DFT results

r²SCAN run on rhombohedral TlBiHf2(BO3)4 [R-3] finished: heat of formation = -2.66 eV per atom